DFT results

Q: What does BEEF-vdW give for an O dopant on a N site (O_N) (site 3 of 4) in V2W3CN4 (Amm2) (sublattice concentration 1/20) (remark: doubtful: the average over energy may be far from the value at the Fermi level itself, and can even change the other way)?
A: The density of states within about 0.4 eV of the Fermi level is 0.422 states/eV per atom.

Task: estimate the PET-MAD-S 1.6 (machine-learned potential) result for Au5SnAs2 (Immm).
Answer: formation energy 0.1 eV per atom

Task: estimate the PBEsol result for neutral antisite Sc on the Sb sublattice (Sc_Sb) in Sc10Sb3As3 (P-62m) (32-atom simulation cell).
Answer: density of states within about 0.4 eV of the Fermi level 0.920 states/eV per atom

Task: estimate the HSE06 result for the neutral La self-interstitial (La_i) in La3Te2S (P-3m1) (vs. pure elements, 24 atoms/cell) (remark: doubtful: it includes the strain energy of another functional's geometry).
Answer: formation energy 3.8 eV

Task: estimate the PBEsol result for a neutral interstitial H atom (H_i) in BaAg10Zn2 (P-1) (vs. pure elements, 26 atoms/cell).
Answer: formation energy 0.1 eV

Task: estimate the PBEsol result for Cu12As4PS15 (Cm).
Answer: density of states within about 0.4 eV of the Fermi level 0.281 states/eV per atom

Task: estimate the r2SCAN result for the SrNiCuSi (11-20) surface (R3m) (film thickness 6.1 Å).
Answer: density of states within about 0.2 eV of the Fermi level 0.707 states/eV per atom

Task: estimate the PBEsol result for MgRhZn (Pm).
Answer: volume 14 Å³ per atom

Q: What does PBEsol give for a neutral missing Ga atom (v_Ga) (next to 1 In and 3 Te) in a sheet of In3Ga3STe5 (60-atom simulation cell) (remark: doubtful)?
A: The electron affinity is 5.1 eV.

Q: What does PBEsol give for a (110)-cut slab of Ti3Co2Cu (~8 Å thick, outermost Co replaced by Ir)?
A: The work function is 4.2 eV.

Task: estimate the HSE06 result for a Ta dopant on a Nb site (Ta_Nb) in ZrNbAlC (P63mc) (sublattice concentration 1/8).
Answer: density of states within about 0.4 eV of the Fermi level 0.263 states/eV per atom

Q: What does HSE06 give for the (11-20) surface of dizirconium carbide (Zr2C) (R-3m) (film thickness 8.3 Å)?
A: The work function is 3.0 eV.

Task: estimate the PBEsol result for neutral antisite Te on the Nb sublattice (Te_Nb) (next to 3 Nb, 1 Se and 5 Te) in Nb4GaTe6Se2 (Imm2) (vs. pure elements, 26 atoms/cell).
Answer: formation energy 2.6 eV

Q: What does SG4 give for a neutral missing Sn atom (v_Sn) in AuCu2Sn3 (R-3c) (vs. pure elements, 24 atoms/cell) (remark: doubtful: it includes the strain energy of another functional's geometry)?
A: The formation energy is 2.0 eV.

Q: What does HSE06 give for Hf2InN (R3m)?
A: The density of states within about 0.2 eV of the Fermi level is 0.293 states/eV per atom and the mean Fermi velocity is 6.069 10⁵ m/s.

Task: estimate the r2SCAN result for CuLi4 (I4/m).
Answer: volume 16 Å³ per atom

Q: What does MACE-MPA-0 (machine-learned potential) give for a neutral V vacancy in TaV2Si6 (C222) (36-atom cell, from the pure elements)?
A: The formation energy is 3.3 eV.

Q: What does r2SCAN give for NaLiReI6 (P312) (remark: not the ground state; doubtful: it includes the strain energy of another functional's geometry)?
A: The energy of mixing from Li2ReI6 and Na2ReI6 in the P-31m structure is 3.912 meV/atom.

Q: What does AK13 give for C substituting for N (site 5 of 6) in Zn3Al2Zr3N8 (Cm) (1 in 16)?
A: The net spin moment of the cell is 1 μB and the largest spin moment on one atom is 0.325 μB.

Q: What does r²SCAN+rVV10 give for the SrNi2Ge2 (101) surface (I4/mmm) (film thickness 15.3 Å)?
A: The density of states within about 0.2 eV of the Fermi level is 0.510 states/eV per atom.

Q: What does PBEsol give for the ScV2B6 (10-10) surface (P6/mmm) (film thickness 18.1 Å)?
A: The surface energy is 4.3 J/m².

Task: estimate the PBEsol result for neutral antisite Co on the Zr sublattice (Co_Zr) (next to 8 Co and 6 Zr) in Zr3Co2Zn (P4/mmm) (vs. pure elements, 24 atoms/cell).
Answer: formation energy 1.5 eV

Task: estimate the LDA result for a two-dimensional structure of silicon telluride (Si2Te3) (P-31m) (2L).
Answer: density of states within about 0.2 eV of the Fermi level 0.376 states/eV per atom

Q: What does v2-sregTM give for a two-dimensional structure of MoVSe2Te2 (Pm) (3L)?
A: The magnetic moment is 0.1 μB per atom.